DFT results

formula	space group	system	theory	remark	result
amorphous In-Ga-Zn oxide (In:Ga:Zn = 2:1:1)	-	O atom (bonded to 2 In and 1 Ga; 2.82 Å from the defect) at interstitial H (charge +1; as a hydroxyl; nearest metals In at 2.4 Å, In at 2.5 Å, Ga at 2.6 Å, In at 2.8 Å and In at 3.0 Å)	LAK on r²SCAN geometries	such values missed their lab check; a learned potential made the glass	electric quadrupole coupling constant C_Q of the O-17 nucleus 4.40 MHz
HfCl2(ads) → HfCl(ads) + Cl(ads) on HfN(100) with mixed Hf/N termination	-	-	r²SCAN+rVV10//rev-vdW-DF2	the same calculation in rev-vdW-DF2 missed its lab check	activation energy from the adsorbed reactant 1.34 eV
amorphous InGaZnO4 (cooled at 270 K/ps)	-	O atom (bonded to 2 In and 1 Zn at 1.87 to 2.21 Å), defect-free, quenched sample 1	r²SCAN	such values missed their lab check; a learned potential made the glass	electric quadrupole coupling constant C_Q of the O-17 nucleus 6.18 MHz; ηQ 0.07
outward C diffusion at Pd(100)	-	1.6 C atoms/nm², from the lowest-energy site at a depth of 2.15–4.3 Å to the lowest-energy site within 2.15 Å below the surface	rev-vdW-DF2 + harmonic transition-state theory	-	log₁₀(k/s⁻¹) at 200 °C 0.7; log₁₀(k/s⁻¹) at 300 °C 2.8; log₁₀(k/s⁻¹) at 400 °C 4.3
Sc_Ga–V_N pair at the 180° (21-30) DW in wurtzite-phase GaN	-	IDB* with kinks 2.5 u.c. apart, migration step = shift of the existing kinks, q = +1, r1 = (0.333, 0.667, 0), r2 = (-0.333, 0.333, 0) (fractional, nonpolar parent cell), A_wall = 87 Å² per defect	HSE06 on r²SCAN+rVV10 geometries	not checked against measurements; uncorrected for its images' field, which can attract the wall	E_bind (defect–wall, positive when attractive) 0.448 eV; absolute energy difference between the two domains 0.001 eV
SOCl2 on α-cristobalite SiO2(101) with 4.9 single silanols per nm²	-	0.61 intact molecules per nm²	RPBE-D3//r²SCAN+rVV10	the same calculation in r2SCAN+rVV10 missed its lab check	adsorption energy E_ads (negative = exothermic) -0.39 eV
Σ25 (710)[001] symmetric tilt grain boundary in diamond-cubic Si	-	-	HSE	not checked against measurements	work of separation 2.37 J m⁻²
bare wurtzite ZnO(10-10) surface	-	Cl atom (bonded to 2 Zn of the surface; one of 2 alike) of the adsorbed product of the step HfCl3* → HfCl2* + Cl* (earlier: HfCl4 dissociates at its bond to Cl), adsorbed at a surface density of 0.75 × 10¹⁴ per cm²	r²SCAN ΔSCF on r²SCAN+rVV10 geometries	not checked against measurements; the product may have lower forms	ΔEB(Cl 2p3/2) relative to Hf-bonded Cl in HfCl4 gas -1.91 eV; initial-state component of the Cl 2p3/2 binding energy shift with respect to Cl bound to Hf in gaseous HfCl4 -0.54 eV; screening contribution to the Cl 2p3/2 binding energy shift with respect to Cl bound to Hf in gaseous HfCl4 -1.37 eV
Pb single atom + V_S(top) in free-standing 1H-WS2 monolayer	-	at the site where it settles coming from above	r²SCAN+rVV10	-	Bader charge on the Pb atom 0.55 e; Hirshfeld atomic spin moment, Pb 0.31 μB; spin moment of the whole cell (N↑ − N↓) 2 μB; minimum Pb–W separation 3.06 Å
free-standing SnO2(101) thin film (rutile, P42/mnm, 6 cation layers)	-	each surface carrying 1 added NH3 per 27 Å²	r²SCAN+rVV10	not checked against measurements	average bond length in cation layer 1 from the surface (averaged over both surfaces) 2.062 Å; average bond length in cation layer 2 from the surface (averaged over both surfaces) 2.060 Å; average bond length in cation layer 3 from the surface (averaged over both surfaces) 2.061 Å
coherent epitaxial Au layer on clean TaC(100)	-	-	r²SCAN+rVV10	-	ε∥ vs. own fcc (100) (+ tensile, − compressive) 8.6 %; biaxial strain ε vs. bcc (100) at equal volume per atom (tensile > 0) -3.2 %
wurtzite GaN	P63mc	Hg on Ga's site, net spin 2 μB at charge +1 and 1 μB at charge 0	r²SCAN + one-dimensional multiphonon theory with HSE06 coupling	one charge would lose its carrier to a band; the carrier changes its orbital on the way; near or past the s-wave limit, so it only shows fast capture; such values missed their lab check badly, and real capture can be far faster	σp (direct multiphonon, 300 K, q = 0) 4.3e-16 cm²
W(110) (clean surface)	-	ethanol adsorbed, surface cell area 1.13 nm², p = 10 Pa	transition-state theory on r²SCAN+rVV10	-	lg θeq for molecular adsorption at 250 °C, with no reactions considered -1.8
Si2N2O	-	oxygen recoil atom, sinoite structure, c < b < a, PKA bonded to 2 Si, 200-atom supercell, 0 K, recoil along [0.34 -0.12 -1], 70° from the direction to a bonded neighbor, impact parameter 0.9 Å with the N atom 3.4 Å ahead, single trajectory, PKA energy 10.9 eV	r²SCAN molecular dynamics	-	displacement of the primary knock-on atom from its lattice site at 2.94 fs 0.33 Å; displacement of the primary knock-on atom from its lattice site at 3.92 fs 0.44 Å; displacement of the primary knock-on atom from its lattice site at 5.91 fs 0.65 Å; displacement of the primary knock-on atom from its lattice site at 9.06 fs 0.95 Å; displacement of the primary knock-on atom from its lattice site at 12.5 fs 1.24 Å; displacement of the primary knock-on atom from its lattice site at 19.35 fs 1.68 Å
HfZrO4	Pc	vacancy of O next to a vacancy of Zr, polar orthorhombic phase, Hf and Zr in alternate (001) planes, charge -1, spin 1/2, on the O site with 1 Hf and 2 Zr at a mean 2.11 Å, about C1 symmetry, nucleus: Hf with 7 O at 2.04 to 2.26 Å, 2.09 Å from the atom with the most spin	HSE	this charge is never the stable one; the isotropic part lacks core polarization	¹⁷⁷Hf Fermi contact hyperfine interaction -22.7 MHz; b(¹⁷⁷Hf) in A∥ = a + 2b 0.55 MHz
HfO2	P21/c, no. 14	baddeleyite, a < b < c, β = 100°, compressive load ∥ [100], other σij = 0	GGA-PBEsol	not checked against measurements	compressive σ_ideal (Cauchy stress, first peak) 15.5 GPa; compressive engineering strain at peak stress 12 %
Li–Hf pair (neutral atoms, isolated)	-	lowest electronic state found, classical scattering, repulsive part of the potential, vs. center-of-mass energy	scalar-relativistic MP2	not checked against measurements	momentum-transfer cross section at 100 eV 2.11 Å²; momentum-transfer cross section at 300 eV 1.12 Å²; momentum-transfer cross section at 1000 eV 0.505 Å²; momentum-transfer cross section at 3000 eV 0.214 Å²
HCOOH on Si0.5Ge0.5(100)-(2×1):Cl, one Cl on every dimer atom	-	0.82 intact molecules per nm²	r²SCAN+rVV10	one random arrangement of the alloy	net atoms-in-molecules (Bader) charge on the adsorbate -0.03 e; E_vac(after adsorption) − E_vac(before adsorption) -0.34 eV
In(OH)2(H2O)–PH2 + H2O (aqueous In–P cleavage, InP cluster model)	-	4 extra explicit H2O, pure water, hydrolysis reaction	LC-ωPBE-D3(BJ)/SMD//B3LYP-D4	this method missed its lab check; no saddle was found, so a constrained structure stands in for it; includes the metal's uptake of water; the metal may hold too few waters	G(TS2) − G(separated reactants) for the In–P bond-breaking step at 25 °C 103.6 kJ mol⁻¹
reaction of adsorbed N,N'-dimethylacetamidinate with adsorbed CH3OH to give adsorbed N,N'-dimethylacetamidine and adsorbed CH3O on Ru(0001)	-	HMe-amd: N,N'-dimethylacetamidine, Me-amd: N,N'-dimethylacetamidinate	optB88-vdW//rev-vdW-DF2	the same calculation in rev-vdW-DF2 missed its lab check	activation barrier from reactants adsorbed at infinite separation 0.14 eV
surface reaction MoOI_ads → MoI_ads + O_ads on single-crystal Mo(110)	-	-	r²SCAN+rVV10//rev-vdW-DF2	this method puts whole depositions too far uphill	reaction energy for separately adsorbed reactants and products -0.08 eV
gaseous ZnCl(NiPr2)⁺	-	doublet, cation of: chloro(diisopropylamido)zinc	ωB97X-D3(BJ)	-	net Hirshfeld charge on the Zn atom 0.62 e; net Hirshfeld charge on the Cl atom -0.21 e; Hirshfeld charge on the diisopropylamido ligand 0.59 e; Hirshfeld spin population ρ_spin(Zn) 0.04; Hirshfeld spin population ρ_spin(Cl) 0.00; Hirshfeld spin population on the diisopropylamido ligand 0.96
HfMo2	P63/mmc, no. 194	relaxed using the r2SCAN functional	r²SCAN	-	Fermi velocity averaged over the Fermi surface 5.02 ×10⁵ m/s
the first transition state in the aqueous cleavage of the Si-N bond of SiF3-N(SiH3)2 (a cluster model of silicon nitride) by H2F3⁻	-	3 further explicit waters, etchant at 1 mol/L, associative path; at this point: Si-F forms	ωB97M-V/SMD//B3LYP-D4	-	Wiberg bond order (WBO) of the silicon–nitrogen bond to the leaving group 0.82; IAO atomic charge at the Si centre 2.03 e; IAO charge on the leaving N -1.35 e; Si-F WBO (bond being formed) 0.13
gaseous C2F6	-	name: hexafluoroethane	ωB97X-D3(BJ)	-	zero-point energy 0.807 eV; lowest harmonic vibrational frequency 67 cm⁻¹; highest harmonic vibrational frequency 1434 cm⁻¹
TiN	Fm-3m, no. 225	Ar at a vacancy trap on the N sublattice, Ar adjacent to 6 Ti and 12 N, E_f(vacancy) included, reference states: Ar gas for the solute, pure N for the removed atom	PBEsol on rescaled r²SCAN geometries	not checked against measurements	solution energy without ZPE correction 10.66 eV; E_sol incl. r2SCAN ZPE 10.71 eV
Ge(100)-p(2×2) (bare surface, buckled dimers)	-	reaction SnCl4 → SnCl3* + Cl*, cell footprint 1.28 nm²	optB88-vdW//r²SCAN+rVV10	not checked against measurements	reaction energy before product desorption, relative to the separated reactants -2.60 eV
EtOH adsorbed on bare bixbyite Y2O3(111)	-	0.52 intact molecules per nm²	r²SCAN+rVV10	at best metastable, as a reacted form is lower in r2SCAN+rVV10	adsorption energy E_ads (negative = exothermic) -1.32 eV
hydroxylated α-Al2O3(0001) surface with 15.3 bridging OH groups per nm²	-	band of the symmetric C-H stretch of CH3 bonded to N (2 modes per cell) at the reacting site after the step O-H* + SiMe2(NMe2)2 → O-SiMe2(NMe2)* + HNMe2, cell covering 1.4 square nanometres	GGA-PBEsol	the product may have lower forms	mean length of the bonds involved in the stretch 1.111 Å
rutile-type TiO2 with 1 substitutional Sc on the Ti sublattice and 1 interstitial Li per 8-formula-unit cell	-	stress-free P1 structure, lowest-energy arrangement identified	r²SCAN+rVV10	not checked against measurements	O character of the VBM 0.97; fraction of Ti character at the bottom of the conduction band 0.95
Cu–Nb pair (neutral atoms, isolated)	-	lowest potential curve found, separated-atom asymptote set to zero	scalar-relativistic ωB97M-V	not checked against measurements	pair potential V(r) at r = 0.3 Å 7675.9 eV; pair potential V(r) at r = 0.35 Å 5150.9 eV; pair potential V(r) at r = 0.4 Å 3584.0 eV; pair potential V(r) at r = 0.45 Å 2549.1 eV; pair potential V(r) at r = 0.5 Å 1866.1 eV; pair potential V(r) at r = 0.6 Å 1026.6 eV
a single Rh adatom on bare ZrN(100)	-	-	r²SCAN+rVV10	this method missed its lab check on metal adatoms; the program warned about an electronic state	adatom adsorption energy, E_ads = E(slab+atom) − E(slab) − E(atom) -4.537 eV